Calculated properties

Formula & Symmetry & System & Theory & Remark & Result & experimental value \\
\hline
gas-phase dissociative electron attachment e⁻ + TeH(SiMe3) → TeH + SiMe3⁻ & - & - & PBE0-D3(BJ)//ωB97X-D3(BJ) & not checked against measurements & thermochemical threshold at 0 K 2.18 eV & - \\
cubic diamond (carbon) & - & point defect P$_{\mathrm{C}}$, chemical potentials referenced to the elemental phases & r2SCAN with HSE06 band edges & not checked against measurements & defect formation energy at mid-gap 4.95 eV; ground-state defect charge for E$_{F}$ − E$_{V}$ = E$_{g}$/2 1 e & - \\
V-doped 2H-MoS$_{2}$ (P63/mmc) with 4.17% of Mo sites substituted (7.7×10²⁰ cm⁻³) & - & neutral dopants periodically arranged in the layered bulk, cell fixed to the undoped r2SCAN+rVV10 one, spin-orbit interaction omitted & r2SCAN on r2SCAN+rVV10 geometries & not checked against measurements & calculated E$_{C}$ − E$_{V}$ of the undoped host 1.030 eV & - \\
aq. reaction producing SiF$_{2}$(OH)(OOH) + SiH$_{3}$(OH) from H$_{2}$O$_{2}$ + SiF$_{2}$(OH)(OSiH$_{3}$) & - & undissociated solutes at 1 mol L⁻¹ in pure water, no explicit solvent molecules & PBE0-D3(BJ)/SMD//B3LYP-D4 & checked against only a few measurements & G(products) − G(reactants) at 25 °C 38.0 kJ mol⁻¹ & - \\
gas-phase dissociative ionization e⁻ + Ni(dmamp)2 → Ni(dmamp) + dmamp⁺ (rearranged) + 2 e⁻ & - & dmamp: 1-dimethylamino-2-methyl-2-propoxo & PBE0-D3(BJ)//ωB97X-D3(BJ) & not checked against measurements & thermochemical threshold at 0 K 9.11 eV & - \\
W (tungsten) & Im$\bar{3}$m & at a constant hydrostatic tensile stress of 2 GPa & GGA-PBEsol & - & unit-cell edge length a 3.160 Å & W (bcc, Im-3m) at ambient pressure: a = 3.158 Å (293 K) \\
O-covered Ir(111) (0.25 ML, fcc sites, 2×2) & - & F atom (in CF; bonded to C) of reacted CF2 (split into CF (on Ir and O) and F (on Ir)), coverage 0.98 × 10¹⁴ cm⁻² & r2SCAN+rVV10 & other products may be lower & bond length d(F-C) 1.32 Å; height h above the top non-H atom of the adsorbate-free slab 1.8 Å & - \\
N–Hg pair (neutral atoms, isolated) & - & state: lowest found, energy reference: free atoms & scalar-relativistic PBE0 & not checked against measurements & interatomic potential at 0.5 Å 882.4 eV; interatomic potential at 0.6 Å 488.9 eV; interatomic potential at 0.7 Å 278.9 eV; interatomic potential at 0.8 Å 164.7 eV; interatomic potential at 0.9 Å 100.1 eV; interatomic potential at 1 Å 61.86 eV & - \\
α-alumina & R$\bar{3}$c & point defect Se$_{\mathrm{O}}$, uncharged defects at 1E20/cm3, mean over crystal directions & HSE06 (partly with r2SCAN force constants) + T-matrix and Boltzmann transport & the same calculation in r2SCAN missed its lab check & κ$_{ph}$ at T = 200 K 42.8 W/(m K); κ$_{ph}$ at T = 400 K 20.1 W/(m K); κ$_{ph}$ at T = 600 K 13.9 W/(m K) & - \\
an O vacancy near the interface of amorphous Al2O3 on β-Ga2O3(-201) & - & 6.0 Å into the β-Ga2O3 from interface 2, at a site bonded to 4 Ga, Fermi level at the VBM of β-Ga2O3, against O2 molecules & r²SCAN & one site in one model; not checked against measurements & formation energy of the defect with charge q = +2 0.04 eV; formation energy of the defect with charge q = +1 3.14 eV; formation energy of the defect with charge q = 0 5.04 eV & - \\
amorphous Si$_{3}$N$_{4}$ surface with 4.3 NH$_{2}$ nm⁻² and 4.3 NH nm⁻² & - & HfI4 adsorbed on a full inhibitor layer of butanal (bound by butanal → C4H8O*; 0.9 per nm²), cell footprint 1.16 nm² & transition-state theory on HSE06-D3(BJ)//r2SCAN+rVV10 & not checked against measurements; one patch of a glass that a learned potential made; the slab has a lower form; with estimated vibrations & Arrhenius activation energy E$_{a}$,des for desorption of the intact molecule, T = 250 °C 2.36 eV; log10 of the rate coefficient for molecular desorption in s⁻¹ at 150 °C -8.8; log10 of the rate coefficient for molecular desorption in s⁻¹ at 250 °C -3.4; log10 of the rate coefficient for molecular desorption in s⁻¹ at 350 °C 0.2 & - \\
the gas-phase ion-pair formation e⁻ + IrOBr4 → IrBr4⁺ + O⁻ + e⁻ & - & - & ωB97M-V//ωB97X-D3(BJ) & not checked against measurements & thermochemical threshold at 0 K 10.31 eV & - \\
In-Ga-Zn oxide (amorphous, 5:1:6 metal atomic ratio) & - & In atom (bonded to 6 O; 2.97 Å from the defect) at an O vacancy holding two H (charge +2; as one H on metal and a hydroxyl; the missing O was bonded to 3 In; nearest metals In at 2.0 Å, In at 2.3 Å, In at 2.6 Å, In at 2.9 Å and In at 3.3 Å) & r²SCAN & such values missed their lab check, which had only other elements; a learned potential made the glass & ¹¹⁵In nuclear quadrupole coupling constant (C_Q) 133 MHz; quadrupolar asymmetry 0.56 & - \\
Si2N2O & Cmc21 & B on Si's site, in its lowest form at each charge & DD-r2SCAN & not checked against measurements & relaxation volume in charge state 0 -8.5 Å³ & - \\
hydroxylated monoclinic HfO2(-111), with 2.3 terminal OH and 2.3 bridging OH per nm² & - & surface O atom (bonded to H and Hf, and to Zr of the adsorbate; level with the adsorbate-free surface's top heavy atom) beside intact adsorbed Zr(NMe2)4, coverage 0.76 per nm² & r2SCAN ΔSCF on r2SCAN+rVV10 geometries & its lab check passed, but had no case like this; at best metastable, as a reacted form is lower & E$_{B}$(O 1s) (adsorbate-free surface E$_{vac}$ = 0, calibrated to one experimental line) 536.88 eV; XPS chemical shift of O 1s from the substrate component 1.67 eV; O 1s XPS shift due to initial-state effects, measured from the substrate's own peak 0.82 eV; ΔBE_final(O 1s) vs. substrate peak 0.85 eV & - \\
a shorted capacitor of wurtzite Al0.67Sc0.33N (0001) between Ti-ended TiN(111) electrodes & - & 8 cation planes thick, ordered alloy with zigzag chains of the rarer cation, at -2% biaxial strain, rock-salt TiN strained to fit the film, abrupt single-domain model & PBEsol on r2SCAN+rVV10 geometries & the same calculation in HSE06 missed its lab check; the electrode is strained by up to 7.5% & Φ$_{n}$ (P pointing away from the interface) 0.72 eV; φ$_{Bn}$ at the interface where P points from the film into the electrode 1.81 eV; hole Schottky barrier height with polarization pointing away from the interface 2.42 eV; hole Schottky barrier height with polarization pointing toward the interface 1.34 eV & - \\
wurtzite AlN & P63mc & As on N's site, charge +1, spin 1/2, about C3v symmetry, nucleus: Al with 4 N at 1.90 to 1.91 Å, 3.13 Å from the atom with the most spin & HSE & - & aluminum-27 nuclear quadrupole coupling eQV_zz/h 1.11 MHz; η$_{EFG}$ 0.00; atomic spin population (Voronoi partitioning) 0.004 electrons; site-projected net spin of p character (PAW sphere) -0.002 electrons & - \\
TiSi$_{2}$ (titanium disilicide) & Cmcm & point defect P$_{\mathrm{Si}}$, Si site, Wyckoff 4c, nearest neighbor Si, d$_{NN}$ = 2.51 Å & RPBE & not checked against measurements & formation energy relative to the most stable P site in the extreme Ti-rich limit, where a native defect has zero formation energy 0.14 eV; formation energy relative to the most stable P site in the extreme Si-rich limit, where a native defect has zero formation energy 0.14 eV; E$_{f}$ − E$_{f}$,min for P sites at mid-range chemical potentials 0.14 eV & - \\
a-SiO$_{2}$ with a surface fluorine concentration of 4.1 at./nm² & - & etch step (*O)2SiF2 + HF(g) + NH3(g) → (*O)SiF3 + *OH + NH3(g) (HF breaking the Si-O back bond, with NH3 as the proton's relay), cleavage of the 1.61 Å bond of the Si initially coordinated by F at 1.56 and 1.58 Å and O at 1.60 and 1.61 Å, cell area 1.45 nm² & HSE06-D3(BJ)//r2SCAN+rVV10 & one edge is a state of the slab's back; one patch of a glass that a learned potential made; one site of one small amorphous model; the surface is metastable, as it has a lower form & calculated electronic gap of the starting thin slab model, counting surface states 7.63 eV; slab valence band maximum (VBM) including surface states, relative to vacuum, before reaction -9.82 eV; slab conduction band minimum (CBM) including surface states, relative to vacuum, before reaction -2.19 eV; calculated thin-slab band gap including surface states after the reaction step and removal of any gaseous product 7.63 eV; slab HOMO energy vs. vacuum after reaction, with any gas-phase product removed -9.73 eV; lowest unoccupied energy level of the slab relative to vacuum after the reaction step and removal of any gaseous product -2.09 eV & - \\
asymmetric 48.9° grain boundary (1 -4 0)/(-10 -2 7) (Σ51) in CsCl-type OsAl & - & - & r2SCAN + Landauer transport & this method missed its lab check on pure metals' clean boundaries; a lower structure may exist & specific resistance (resistance × area) 1.81 fΩ m²; mean electron reflection probability for incidence from the (1 $\bar{4}$ 0) grain 69.7 %; mean electron reflection probability for incidence from the ($\bar{1}$0 $\bar{2}$ 7) grain 71.3 %; Landauer conductance per unit area 0.3904 ×10¹⁵ S/m² & - \\
elementary step Ta(NH$_{2}$)F$_{5}$* → Ta(HF)(NH)F$_{4}$* on the N termination of ε-TaN(10$\bar{1}$1) & - & - & RPBE//rev-vdW-DF2 & this method puts whole depositions too far uphill; a bond is so stretched that an adsorbate may be little more than its pieces & ΔE of reaction with adsorbates at infinite separation 0.15 eV & - \\
uncovered (110) face of molybdenum & - & surface Mo atom (bonded to 10 Mo, and to C and 2 O of the adsorbate; 0.1 Å above the adsorbate-free surface's top heavy atom) beside intact adsorbed CO2, coverage 0.89 × 10¹⁴ cm⁻² & PBEsol ΔSCF on r2SCAN+rVV10 geometries & at best metastable, as a reacted form is lower & Mo 3d5/2 core-level binding energy (CLBE, Fermi-level reference, aligned to one measured peak) 227.93 eV; XPS chemical shift of Mo 3d5/2 from the substrate component 0.03 eV & - \\
Ne–Hg pair (neutral atoms, isolated) & - & state: lowest found, energy reference: free atoms & scalar-relativistic LDA & not checked against measurements & interatomic potential at 0.6 Å 678.0 eV; interatomic potential at 0.7 Å 398.1 eV; interatomic potential at 0.8 Å 243.9 eV; interatomic potential at 0.9 Å 154.0 eV; interatomic potential at 1 Å 99.66 eV; interatomic potential at 1.1 Å 65.05 eV & - \\
bare Ru(0001) & - & reaction [C8H10N]* + Ru(EtCp)2 → EtCp* + [C8H10N]Ru(EtCp)* (Ru(EtCp)2 = bis(ethylcyclopentadienyl)ruthenium) at a full inhibitor layer of N,N-dimethylaniline (bound by PhNMe2 → C8H10N* + ½ H2; 1.9 per nm²), 1.57 nm² cell & optB88-vdW//r2SCAN+rVV10 & not checked against measurements; a structure isn't fully relaxed; from a constrained structure, not a true saddle & apparent barrier (transition state vs. separated reactants) 5.79 eV; activation barrier relative to the adsorbed state 6.77 eV & - \\